According to r²SCAN, a neutral F vacancy (next to 2 Ca, 8 F, 1 Na and 1 Y) in NaCaYF6 [P3] (27-atom cell) has a net spin magnetization integrated over the cell of 1 μ_B and a largest on-site spin moment of 0.222 μ_B.
At the optB88-vdW level, a neutral arsenic vacancy defect (site 1 of 6) in GaAl2As3 [Pm, No. 6] (periodic cell with 24 atoms) (remark: doubtful) shows a net spin magnetization integrated over the cell of 0.002 μ_B and a largest on-site spin moment of 0.000 μ_B.
According to vdW-DF2, a selenium-on-copper substitution in CuBC4N4 [P-43m, No. 215] (substituted fraction x = 1/4) has a net spin magnetization integrated over the cell of 0.997 μ_B and a largest on-site spin moment of 0.643 μ_B.
At the HSE06+D3(BJ) level, a neutral vanadium interstitial in VSn2Pt2Se10 [P-3m1, No. 164] (periodic cell with 45 atoms) shows a net spin magnetization integrated over the cell of 7.776 μ_B and a largest on-site spin moment of 2.150 μ_B.
At the r²SCAN level, a neutral Al-on-As antisite in GaAl3P2As2 [P-4m2] (32-atom cell) (remark: doubtful: the moment doesn't fit the electron count, so bands are partly filled on this k-mesh) shows a net spin magnetization integrated over the cell of 0.663 μ_B and a largest on-site spin moment of 0.065 μ_B.
At the CAM-B3LYP level, a bismuth-on-selenium substitution in ordered In0.25Ga0.75Te0.75Se0.25 [P3m1, No. 156] (substituted fraction x = 1/4) (remark: doubtful) shows a net spin magnetization integrated over the cell of 0.500 μ_B and a largest on-site spin moment of 0.172 μ_B.
At the LDA level, a scandium-on-tellurium substitution (3-fold site) in Ga2Te5 [I4/m, No. 87] (substituted fraction x = 1/20) shows a net spin magnetization integrated over the cell of 0.987 μ_B and a largest on-site spin moment of 0.189 μ_B.
According to PBEsol, a neutral tantalum vacancy defect in Ba2Ta2O7 [C2/m, No. 12] (periodic cell with 33 atoms) has a net spin magnetization integrated over the cell of 1 μ_B and a largest on-site spin moment of 0.320 μ_B.
According to r²SCAN+rVV10, a neutral tellurium vacancy defect in Rb2TeN2 [C2/c, No. 15] (periodic cell with 30 atoms) has a net spin magnetization integrated over the cell of 2 μ_B and a largest on-site spin moment of 0.093 μ_B.
At the PBEsol level, a neutral indium vacancy defect (site 2 of 2) in SrIn2SnO6 [R3, No. 146] (periodic cell with 40 atoms) shows a net spin magnetization integrated over the cell of 3 μ_B and a largest on-site spin moment of 0.254 μ_B.
At the LDA level, a neutral fluorine vacancy defect in Na3PoF [Pm-3m, No. 221] (periodic cell with 40 atoms) (remark: doubtful) shows a net spin magnetization integrated over the cell of 0.000 μ_B and a largest on-site spin moment of 0.000 μ_B.
According to r²SCAN+rVV10, a neutral Cl interstitial in K2NaMnCl6 [I4/m] (30-atom cell) (remark: doubtful: the run may have ended in a false, metastable or unconverged electronic or spin state) has a net spin magnetization integrated over the cell of 13 μ_B.
At the r²SCAN+rVV10 level, a manganese-on-silver substitution in AgInSe2 [R-3m, No. 166] (Mn doping level: 25%) (remark: doubtful: the moment doesn't fit the electron count, so bands are partly filled on this k-mesh) shows a net spin magnetization integrated over the cell of 4.97 μ_B and a largest on-site spin moment of 4.558 μ_B.
At the GAM level, a copper-on-cadmium substitution in Fr2CdTe2 [Ibam, No. 72] (substituted fraction x = 1/6) shows a net spin magnetization integrated over the cell of 1.001 μ_B and a largest on-site spin moment of 0.182 μ_B.
At the HSE06 level, a zinc-on-cobalt substitution in Ir2CoNi [I4/mmm, No. 139] (Zn doping level: 20%) (remark: doubtful) shows a net spin magnetization integrated over the cell of 23.35 μ_B.
At the r²SCAN level, a germanium-on-gallium substitution (next to 1 In and 3 Se) in In4Ga2TeSe5 [P3m1, No. 156] (substituted fraction x = 1/6) (remark: doubtful: the moment doesn't fit the electron count, so bands are partly filled on this k-mesh) shows a net spin magnetization integrated over the cell of 0.877 μ_B and a largest on-site spin moment of 0.147 μ_B.
According to BLYP, a phosphorus-on-selenium substitution in chalcopyrite AgAlSe2 (substituted fraction x = 1/16) has a net spin magnetization integrated over the cell of 0.998 μ_B and a largest on-site spin moment of 0.209 μ_B.
According to r²SCAN+D4, Na3Sr3La3O2F16 [P1, No. 1] (intermediate defect pair) has a net spin magnetization integrated over the cell of 2 μ_B, a largest on-site spin moment of 0.909 μ_B and a pair association energy (negative favors association) of 0.001 eV.
According to AM05, a lutetium-on-strontium substitution in layered perovskite Sr2TiO4 (substituted fraction x = 1/10) (remark: doubtful) has a net spin magnetization integrated over the cell of 0.095 μ_B and a largest on-site spin moment of 0.018 μ_B.
At the r²SCAN+rVV10 level, C substituting for N in LiCa2NSe [P4/mmm] (1 in 8) shows a net spin magnetization integrated over the cell of 1 μ_B and a largest on-site spin moment of 0.527 μ_B.
According to r²SCAN, a fluorine-on-oxygen substitution (next to 2 Ge) in YAlGeO5 [Pbam, No. 55] (substituted fraction x = 1/20) has a net spin magnetization integrated over the cell of 1 μ_B and a largest on-site spin moment of 0.127 μ_B.
At the LDA level, a germanium-on-aluminum substitution (site 3 of 4) in CdAl4As4S [R3m, No. 160] (substituted fraction x = 1/16) (remark: doubtful: the moment doesn't fit the electron count, so bands are partly filled on this k-mesh) shows a net spin magnetization integrated over the cell of 0.617 μ_B and a largest on-site spin moment of 0.119 μ_B.
According to r²SCAN, a neutral bromine vacancy defect (site 2 of 2) in Na2CdSnBr6 [R3, No. 146] (periodic cell with 30 atoms) has a net spin magnetization integrated over the cell of 1 μ_B and a largest on-site spin moment of 0.337 μ_B.
At the PBEsol level, a neutral germanium antisite on the lithium site (site 2 of 2) in Li2PbGeCl6 [R3, No. 146] (periodic cell with 40 atoms) shows a net spin magnetization integrated over the cell of 1 μ_B and a largest on-site spin moment of 0.077 μ_B.